otherwise H-covered 4H-SiC(000-1) with bilayer steps, reaction PH3(g) → PH2* + H* (dissociative adsorption) at two neighbouring atoms of a step's edge (bare Si and bare Si), 2.62 nm² cell
functional: HSE06-D3(BJ)//r2SCAN+rVV10
remark: not checked against measurements; a structure isn't fully relaxed; its electronic state is in doubt
ΔE_ads before reaction (negative if bound): -0.86 eV
product energy referenced to the separated reactants: -3.40 eV

reaction between surface-bound AlF and H that leaves Al and HF adsorbed on the (111) plane of molybdenum
functional: rev-vdW-DF2
remark: this method missed its lab check
E_act vs. separately adsorbed reactants: 2.05 eV

monoclinic hafnia, substitutional phosphorus impurity at the oxygen site, charge 0, spin 1/2, on the O site with 3 Hf at a mean 2.08 Å, about C1 symmetry, nucleus: O with 4 Hf at 2.16 to 2.24 Å, 2.76 Å from the atom with the most spin
functional: r2SCAN on HSE06 geometries
remark: this charge is never the stable one; in a test radical the isotropic part was over 25% off the all-electron value
isotropic hyperfine parameter a for ¹⁷O: -43.9 MHz
oxygen-17 anisotropic hyperfine constant b, defined by A∥ = a + 2b: -10.7 MHz

amorphous Ga2O3, hydroxyl's O at interstitial H (charge +1)
functional: r2SCAN with half a core hole
remark: such values missed their lab check; a learned potential made the glass; some sites include a lasting rearrangement of the glass
mean of 16 site-resolved O K-edge NEXAFS onsets (threshold of 0.25 Mb, spectra broadened by 1 eV and calibrated to the experimental peak of ZnO): 534.45 eV
lowest O K-edge XAS onset energy among 16 sites (at a cross section of 0.25 Mb, broadened by 1 eV, aligned to the experimental ZnO peak): 533.83 eV
highest O K-edge XAS onset energy among 16 sites (at a cross section of 0.25 Mb, broadened by 1 eV, aligned to the experimental ZnO peak): 535.01 eV
variability (1 SD) of the O K-edge absorption threshold across 16 sites: 0.37 eV
mean O K-edge centroid energy for 16 sites (528–548 eV window, 1 eV broadening, calibrated against the experimental ZnO peak): 540.52 eV
O K-edge absorption centroid (528–548 eV, 1 eV broadening, calibrated to the measured ZnO peak, minimum over 16 sites): 540.06 eV

the aqueous conversion of [Ta(C2H3O2)2(OH)3] (pentagonal bipyramidal, singlet, ligand bound by 4 carboxyl O) to [Ta(C2H3O2)(C2H4O2)(OH)4] (octahedral, singlet, ligand bound by 2 carboxyl O, protonated at carboxyl O), balanced by liquid water; ligand, in any protonation state: acetate
functional: ωB97M-V/SMD//B3LYP-D4 with 12 explicit outer waters and a learned potential's vibrations
remark: not checked against measurements; unsure by about 10 kJ/mol
standard Gibbs energy change at 25 °C: 3.0 kJ/mol

HF on H-terminated Si0.5Ge0.5(100)-(2×1), with one H per dimer atom, adsorbed as the whole molecule, 0.82 per square nanometre
functional: r2SCAN+rVV10
remark: one random arrangement of the alloy
total Bader charge summed over the adsorbate atoms, net of nuclear charge: -0.05 e
adsorption-induced vacuum level shift: 0.04 eV

an isolated pair of neutral Se and Cs atoms, lowest electronic state found
functional: scalar-relativistic r2SCAN
highest occupied orbital eigenvalue εH at 0.3 Å: -3.55 eV
highest occupied orbital eigenvalue εH at 0.35 Å: -2.40 eV
highest occupied orbital eigenvalue εH at 0.4 Å: -3.72 eV
highest occupied orbital eigenvalue εH at 0.45 Å: -3.04 eV
highest occupied orbital eigenvalue εH at 0.5 Å: -3.51 eV
highest occupied orbital eigenvalue εH at 0.6 Å: -4.26 eV

SrHfO3 perovskite, (110) film, biaxial ε∥ = +2%, SG Pnma, pc axes a ≤ b, monodomain, 0 K, const. strain
functional: r2SCAN+rVV10 with PBEsol's Born charges and ε∞
remark: not checked against measurements
directionally averaged static relative permittivity εr: 31.8
out-of-plane static κ: 26.6
static εr (E ∥ a): 28.9
static permittivity εb: 28.9
static permittivity parallel to the c axis: 37.8

Rb–Tl pair (neutral atoms, isolated), lowest-energy electronic solution found
functional: scalar-relativistic r2SCAN
highest occupied orbital eigenvalue εH at 0.8 Å: -3.50 eV
highest occupied orbital eigenvalue εH at 0.9 Å: -3.39 eV
highest occupied orbital eigenvalue εH at 1 Å: -3.41 eV
highest occupied orbital eigenvalue εH at 1.1 Å: -3.45 eV
highest occupied orbital eigenvalue εH at 1.2 Å: -3.46 eV
highest occupied orbital eigenvalue εH at 1.3 Å: -3.41 eV

Pca2₁ ZrO2 with 12.5% Bi on cation sites, compensated by vacancies on 3.12% of O sites, no applied stress, random alloy modelled by one Zr28Bi4O62 SQS, single-domain, axis convention: 1 the longest axis, 3 parallel to P on the fluorite-referenced branch
functional: r2SCAN+rVV10
clamped-ion e33: 0.64 C/m2
e33 (internal-strain contribution): -2.48 C/m2
clamped-ion elastic stiffness C33: 390 GPa

amorphous InGaZnO_x (In/Ga/Zn molar ratio 1/1/2), O atom (bonded to 2 In and 2 Zn at 2.05 to 2.35 Å), quenched structure 6, no defects
functional: LAK on r2SCAN geometries
remark: such values missed their lab check; a learned potential made the glass
C_Q (e²qQ/h) of ¹⁷O: -3.84 MHz

otherwise H-covered Si(001)-2×1, reaction C2H5* → H* + C2H4(g) (β-hydride elimination; the group's β H atom goes to the Si atom that bore the alkyl) at the two atoms of one dimer (Si-C2H5 and Si-H), 2.36 nm² cell
functional: ωB97M-V//r2SCAN+rVV10
remark: not checked against measurements
activation barrier: 3.78 eV
backward barrier from the adsorbed products: 2.32 eV

monoclinic zirconium dioxide in P2_1/c, #14, oxygen vacancy neighboring a substitutional nitrogen impurity at the oxygen site, charge 0, spin 1/2, on the O site with 4 Zr at a mean 2.21 Å and the O site with 3 Zr at a mean 2.09 Å, about C1 symmetry, nucleus: Zr with 7 O at 2.06 to 2.28 Å, 3.39 Å from the atom with the most spin
functional: r2SCAN on HSE06 geometries
Voronoi spin population of the atom: 0.007 electrons

Te–Au pair (neutral atoms, isolated), spin-polarized (unrestricted), lowest state found
functional: scalar-relativistic r2SCAN
⟨S^2⟩ at 1.5 Å separation: 0.76
⟨S^2⟩ at 1.6 Å separation: 0.76
⟨S^2⟩ at 1.8 Å separation: 0.76
⟨S^2⟩ at 2 Å separation: 0.76
⟨S^2⟩ at 2.2 Å separation: 0.76
⟨S^2⟩ at 2.4 Å separation: 0.76

CO adsorbed on Al-terminated Al3Ti(110)
functional: optB88-vdW//rev-vdW-DF2
remark: the same calculation in rev-vdW-DF2 missed its lab check on binding energies
adsorption free energy in the harmonic approximation at 200 °C and 10 Pa: -0.09 eV
adsorption free energy in the harmonic approximation at 300 °C and 10 Pa: 0.14 eV
adsorption free energy in the harmonic approximation at 400 °C and 10 Pa: 0.37 eV

ordinary-density a-SiO2 constructed with a bond-switching algorithm, one Ne atom, diffusion bottleneck of a single cell, in an Si7O7 ring, centered 2.41 Å from the closest atom of the guest-free glass, closest contact d(Ne–O) = 2.49 Å
functional: r2SCAN+rVV10
remark: this method missed its lab check on average over such films; the glass is a bond-switching model
Ea for permeation (highest transition state on the easiest route through the glass vs. the free gas): 0.10 eV
diffusion barrier (highest point on the lowest-barrier path through the glass, relative to the lowest-energy site): 0.27 eV
zero-point energy correction to the permeation barrier: 0.02 eV

cubic Cu (copper) in Fm-3m, #225, Al-P complex formed by replacing two Cu atoms with one Al and one P, cell with 108 lattice sites, actual separation 3.65 Å, nominal site separation 3.57 Å, 4 mutual host neighbours
functional: DFT (r2SCAN)
remark: this method missed its lab check on indium's pairs in Cu and Ag; may not be converged with the k-mesh
E_bind (> 0 attractive, < 0 repulsive): -0.036 eV

Ni(CO)⁺ formation via neutral loss of PH3 from Ni(CO)(PH3)⁺ in the gas phase
functional: ωB97M-V//ωB97X-D3(BJ)
remark: not checked against measurements; unsure, as CCSD(T) disagrees; the double hybrid and the other functionals disagree
dissociation energy at 0 K: 2.12 eV

amorphous phase of InGaZnO4 (3 K/ps quench), In atom (neighbours O at 2.01, 2.02, 2.13, 2.30 and 2.46 Å; nearest metal Zn at 3.18 Å; 3.83 Å from the defect) at interstitial H (charge +1; as a hydroxyl; nearest metals Ga at 2.3 Å, Ga at 2.7 Å, In at 2.8 Å, Zn at 2.9 Å and In at 3.0 Å)
functional: r2SCAN ΔSCF
remark: not checked against measurements; a learned potential made the glass; includes a lasting rearrangement of the glass; without the cell's charged background, about 0.2 eV higher per unit of positive charge
In 3d chemical shift in binding energy, referenced to the average of all In sites in the defect-free film: 0.02 eV

CsCl-type RuAl(110) / H (7.9 atoms/nm²) / CsCl-type RuAl(110) stack, from bottom to top, no twist between close-packed directions
functional: r2SCAN + Landauer transport
remark: this method missed its lab check on sharp joins of pure metals; an idealized interface; it has moments that may be an artifact
areal resistance: 0.258 fΩ m²
mean electron reflection probability: 26.0 %
area-normalised Landauer conductance, G/A: 1.006 ×10¹⁵ S/m²

dissociation of adsorbed CH2OH into CHOH* and H* on Si-terminated NbSi2(10-12)
functional: r2SCAN+rVV10//rev-vdW-DF2
remark: not checked against measurements; the surface itself rearranges
surface reaction energy ΔE, each adsorbate in its own cell: 0.33 eV

Ru(0001) (clean surface), Cl atom (in Cl3Mo; bonded to Mo, and to Ru of the surface; Cl-Mo 2.36 Å, Cl-surface Ru 2.57 Å) of the adsorbed product of the step MoCl4* → MoCl3* + Cl* (earlier: MoCl5 dissociates at its bond to Cl), coverage 0.99 × 10¹⁴ cm⁻²
functional: r2SCAN ΔSCF on r2SCAN+rVV10 geometries
remark: not checked against measurements; the product may have lower forms
Cl 2p3/2 core-electron binding energy shift (ΔCEBE) relative to Cl bound to H in an isolated HCl molecule once the adsorbate-free substrate's work function is added: -3.59 eV
initial-state term of ΔEB(Cl 2p3/2) relative to Cl attached to H in HCl gas, after adding the work function Φ of the adsorbate-free surface: 0.71 eV
final-state component ΔE_final of the Cl 2p3/2 shift from Cl bonded to H in HCl gas, after addition of the work function of the surface without adsorbate: -4.30 eV

additional copper atom in the amorphous La2O3 matrix, q = +2, midgap Fermi level, mean over the most stable site in each supercell
functional: HSE06 on r2SCAN geometries
remark: not checked against measurements; a learned potential made the glass; the glass settled further in some cells
dissolution energy with respect to a free Cu atom: -1.91 eV

unimolecular decomposition of RuOF3(g) to RuOF2(g) and F(g)
functional: ωB97M-V//ωB97X-D3(BJ)
remark: not checked against measurements
bond dissociation energy at 0 K: 2.93 eV

O vacancy close to the interface of polar 4H-SiC surfaces with nitrided SiO2, nitrided SiO2/4H-SiC(0001) interface 1 (Si face), 3.0 Å into the a-SiO2, site coordinated by 2 Si
functional: DFT (r2SCAN)
remark: one site in one model; a metastable level in HSE06; a lower state of another sort isn't counted; the same calculation in HSE06 missed its lab check
trap energy ET − EV for the +2/+1 transition, with EV of 4H-SiC: 0.76 eV

an isolated pair of neutral H and K atoms, lowest electronic state found
functional: scalar-relativistic r2SCAN
highest occupied orbital eigenvalue εH at 0.05 Å: -3.77 eV
highest occupied orbital eigenvalue εH at 0.07 Å: -3.77 eV
highest occupied orbital eigenvalue εH at 0.1 Å: -3.69 eV
highest occupied orbital eigenvalue εH at 0.125 Å: -3.61 eV
highest occupied orbital eigenvalue εH at 0.15 Å: -3.49 eV
highest occupied orbital eigenvalue εH at 0.2 Å: -2.22 eV

gaseous Mo(allyl)(CO), name: (allyl)(carbonyl)molybdenum
functional: ωB97M-V//ωB97X-D3(BJ)
remark: a ground state's spin is unsure
Mo 5s contribution to the orbital occupied by the extra electron at the optimized anion geometry: 58 %
Mo 4d contribution to the orbital occupied by the extra electron at the optimized anion geometry: 13 %
C 2p contribution to the orbital occupied by the extra electron at the optimized anion geometry: 8 %
portion of the geometry-optimised anion's extra-electron orbital falling outside the shells occupied in the free atoms: 16 %
r.m.s. radius of the attached electron's orbital in the geometry-optimised anion: 2.5 angstrom

gaseous Mg(tBu)Cl
functional: PBE0-D3(BJ)
molecular dipole moment: 2.24 D
HOMO energy, E_HOMO: -6.44 eV
theoretical frontier orbital energy gap: 5.22 eV
zero-point vibrational energy: 317.6 kJ/mol
standard-state entropy at 298 K: 374 J/(mol K)
harmonic wavenumber of the strongest infrared band: 2965 cm^-1

N dangling bond (backed by two Si and one Ga) near the interface of Si3N4 on the polar faces of Al0.25Ga0.75N, 1.1 Å into the amorphous Si3N4 from interface 1, the metal face, (0001), of Al0.25Ga0.75N against Si3N4, total charge 0, reaction: N-H + H′2 → N-H′ + HH′
functional: r2SCAN+rVV10
remark: one path at one site in one model; an end point may not be fully relaxed; not checked against measurements
ΔE of the final state (reference: passivated site alone at q = 0 and free H2): 1.63 eV

AlN(0001) with 0.75 ML NH2 + 0.25 ML NH3 on the surface Al atoms, reaction N-H* + Ru(C6H6)(chd) → N-Ru(chd)(C6H6·H)* (Ru(C6H6)(chd) = (benzene)(1,3-cyclohexadiene)ruthenium), surface cell area 1.00 nm², p = 10 Pa
functional: transition-state theory on optB88-vdW//r2SCAN+rVV10
remark: r2SCAN+rVV10 missed its lab check on sticking probabilities; a higher saddle may lie on the way; a lower path may exist; the polar slab has an unscreened field; the product can fall back, so it assumes a further step that takes 1 s; with estimated vibrations
log10 of net reaction events per site per second at 150 °C, disregarding competing reactions: -36.8
log10 of net reaction events per site per second at 250 °C, disregarding competing reactions: -32.7
log10 of net reaction events per site per second at 350 °C, disregarding competing reactions: -29.9
log10 of net reaction events per site per second at 450 °C, disregarding competing reactions: -27.8

gaseous pyrrolidine, C atom (bonded to 2 H and 2 C; one of 2 alike), isolated molecular species
functional: r2SCAN on r2SCAN+rVV10 geometries
ground-state q_Bader(C): 0.00 e
QTAIM charge of C in the presence of the core hole, including the hole's charge: -1.02 e

amorphous In-Ga-Zn oxide (In:Ga:Zn = 10:1:1), O atom (bonded to 4 In; 3.00 Å from the defect) at an O vacancy holding one H (charge +1; as H on metal; the missing O was bonded to 3 In; nearest metals In at 2.1 Å, In at 2.2 Å, In at 2.3 Å, In at 3.5 Å and In at 3.8 Å)
functional: DFT (r2SCAN)
remark: not checked against measurements; a learned potential made the glass; without the cell's charged background, about 0.2 eV higher per unit of positive charge; with the core hole its sign may differ
initial-state contribution to the O 1s binding energy shift from the average over O atoms in the defect-free film: 0.06 eV
O 1s binding energy shift in the initial-state approximation, relative to the same atom without the defect: 0.10 eV